SnGeSi5C in No. 82
functional: r2SCAN
elastic Debye temperature: 546.7 K

Sc6Sb3AsSe2 in C2/m
functional: PBEsol
elastic Debye temperature: 350.4 K

Cu2SrBaO8 in No. 1
functional: SevenNet-0 (machine-learned potential)
remark: doubtful: it relaxed to a cell whose proportions differ from the given one's by over 8%
elastic Debye temperature: 252.8 K

MgNiO3 in Pnma
functional: PBEsol
elastic Debye temperature: 711.0 K